Calculated properties

At the G0W0+BSE level, C2ClNO (P-1) shows a binding energy of the lowest zero-momentum exciton of 3.829 eV, an energy of the first bright exciton of 5.189 eV and a refractive index n at 589 nm with electron-hole interaction of 1.616. At the HSE06+BSE level, C2H4O2SSe (Pc) (-2% uniaxial strain along [010]) shows a binding energy of the lowest zero-momentum exciton of 1.977 eV and a refractive index n at 589 nm with electron-hole interaction of 1.881.